amorphous Al2O3 on amorphous In3GaZn2O8, O vacancy with added 2 F (charge 0; 6.6 Å into the amorphous In3GaZn2O8 from the interface; nearest its centre are In at 1.2 Å, F at 1.4 Å and O at 2.1 Å) in a stack; PBEsol on HSE06 geometries (remark: atoms' shifts narrowly missed their lab check; one small model of the interface; includes a wider rearrangement of the stack); initial-state O 1s binding-energy shift caused by the defect (one atom 3.6 Å from the defect's centre) -0.17 eV; initial-state Zn 2p binding-energy shift caused by the defect (one atom 3.6 Å from the defect's centre) -0.02 eV; initial-state O 1s binding-energy shift caused by the defect (one atom 4.2 Å from the defect's centre) -0.11 eV; initial-state In 3d binding-energy shift caused by the defect (one atom 4.3 Å from the defect's centre) -0.24 eV; initial-state O 1s binding-energy shift caused by the defect (one atom 4.3 Å from the defect's centre) 0.18 eV; initial-state In 3d binding-energy shift caused by the defect (one atom 4.6 Å from the defect's centre) 0.10 eV
3C-CSi in F-43m, no. 216, defect pair of a Si vacancy and the H interstitial, 3C polytype, charge 0, spin 3/2, about C3v symmetry, nucleus: H with 1 C at 1.10 Å, part of the defect, 2.54 Å from the atom with the most spin; HSE06 (remark: a state with opposed spins is lower; not HSE06's ground state); isotropic ¹H hyperfine coupling a 4.04 MHz; axial ¹H hyperfine coupling b (A∥ = a + 2b) 2.75 MHz; net spin on the atom (in its Voronoi cell) 0.097 electrons; net s spin on the atom (in its PAW sphere) 0.003 electrons; net p spin on the atom (in its PAW sphere) 0.004 electrons
amorphous Ga2O3, O atom (neighbours Ga at 1.76 Å (which has 4 O), Ga at 1.81 Å (4 O); 2.56 Å from the defect) at an O vacancy holding one H (charge -1; as H on metal; the missing O was bonded to 3 Ga; nearest metals Ga at 1.5 Å, Ga at 1.7 Å, Ga at 2.2 Å, Ga at 2.9 Å and Ga at 3.4 Å); r²SCAN ΔSCF (remark: not checked against measurements; a learned potential made the glass; metals trap two of the electrons, and in HSE06 such forms are almost never as stable as charge +1; includes a lasting rearrangement of the glass; without the cell's charged background, about 0.2 eV higher per unit of positive charge); core-level O 1s binding-energy shift (relative to its element's mean in the defect-free film) -0.87 eV
rutile O2Sn, native O interstitial, charge +1, C1 but nearly C2 symmetry, local vibrational mode: the 2nd highest of 2, in a phonon gap; r2SCAN; share of the mode's kinetic energy (on an O 1.33 Å from the defect's O) 0.41; share of the mode's kinetic energy (on the defect's O) 0.31; share of the mode's kinetic energy (on a nearby O) 0.08; share of the mode's kinetic energy (on a Sn 2.10 Å from the defect's O) 0.03; angle of the motion from the c axis (for the defect's O) 86 degrees
substitutional N on the O site in amorphous In-Zn-O (In:Zn = 1:2); HSE06 (relaxed in HSE06) (remark: a learned potential made the glass; not checked against measurements, and a related check on crystals missed); standard deviation over sites of the reaction energy of filling the O vacancy (from ½N2, charge 0 when empty and -1 when filled, Fermi level at the conduction band minimum) 0.35 eV; standard deviation over sites of the reaction energy of filling the O vacancy (from ½N2, charge +2 when empty and -1 when filled, Fermi level at the conduction band minimum) 1.05 eV
an intermediate of the gas-phase silylation Mo(CH2CHCH2)Cp(CO)2 + Si2H6 → Mo(SiH3)Cp(CO)2 + SiH3CH2CHCH2, singlet, whose only reacting bonds are the old Mo-C and the new Mo-Si, off the path; ωB97M-V//ωB97X-D3(BJ) (remark: not checked against measurements); enthalpy at 298 K relative to the separated reactants 59.4 kJ/mol
CH2CH(O)CHCH adsorbed on Ir(111); rev-vdW-DF2; shortest bond from adsorbate C to surface Ir 2.04 Å; shortest bond from adsorbate O to surface Ir 1.97 Å; longest C-C bond length within the adsorbate 1.54 Å; C-O bond length within the adsorbate 1.40 Å
initially bare Si(100), with buckled dimers (p(2×2)), after adsorbing 13.5 Br per nm², reaction 1/2 Br2(g) → Br(surface), 1.18 nm² cell; RPBE//r²SCAN+rVV10 (remark: r2SCAN+rVV10 missed its lab check on metals; a rebuilt layer, which a real surface needn't reach); mean reaction energy (from zero up to this coverage) -1.21 eV; mean reaction energy (from 10.2 per nm² up to this coverage) -0.76 eV
a-InGaZnO4, hydroxyl's O at interstitial H (charge -1; with two electrons trapped on metals); LAK ΔSCF on r²SCAN geometries (remark: a learned potential made the glass; without the cell's charged background, about 0.2 eV higher per unit of positive charge; some sites may ionize in a larger cell; some sites aren't minima in HSE06; most sites include a lasting rearrangement of the glass; most sites are probably less stable than at charge +1); core-level O 1s binding-energy shift (relative to its element's mean in the defect-free film, mean over the 3 sites where it's bonded to 1 Ga and 2 Zn) 1.40 eV; core-level O 1s binding-energy shift (relative to its element's mean in the defect-free film, mean over the 5 sites where it's bonded to 2 In and 1 Zn) 0.94 eV; core-level O 1s binding-energy shift (relative to its element's mean in the defect-free film, mean over the 11 sites where it's bonded to 1 In and 1 Ga) 1.35 eV; core-level O 1s binding-energy shift (relative to its element's mean in the defect-free film, mean over the 5 sites where it's bonded to 1 In, 1 Ga and 1 Zn) 1.25 eV; core-level O 1s binding-energy shift (relative to its element's mean in the defect-free film, mean over the 3 sites where it's bonded to 1 In and 1 Zn) 0.68 eV; core-level O 1s binding-energy shift (relative to its element's mean in the defect-free film, mean over the 14 sites where it's bonded to 1 In and 2 Zn) 1.25 eV
Rh(cod)Cp adsorbed on Rh(211), cod: 1,5-cyclooctadiene; detailed balance with unit sticking on optB88-vdW//rev-vdW-DF2 (remark: the same calculation in rev-vdW-DF2 missed its lab check on binding energies); log10 of the desorption rate constant in s⁻¹ (200 °C) -14.5; log10 of the desorption rate constant in s⁻¹ (300 °C) -8.7; log10 of the desorption rate constant in s⁻¹ (400 °C) -4.6
gallium zinc oxide (amorphous, 1 Ga per 5 Zn), O atom (bonded to 4 Zn; 1.99 Å from the defect) at interstitial H (charge -1; as a hydroxyl; nearest metals Zn at 2.3 Å, Zn at 2.4 Å, Ga at 2.5 Å, Zn at 2.5 Å and Zn at 2.6 Å); LAK on r²SCAN geometries (remark: such values missed their lab check; a learned potential made the glass; it may ionize in a larger cell; metals trap two of the electrons, and in HSE06 such forms are almost never as stable as charge +1; includes a lasting rearrangement of the glass); quadrupole coupling C_Q of ¹⁷O -1.51 MHz
substitutional Ni on the Se site in freestanding InSe monolayer; rev-vdW-DF2 (remark: the same atoms are lower as another defect; not checked against measurements); formation energy when neutral (from fcc Ni and solid Se) 3.14 eV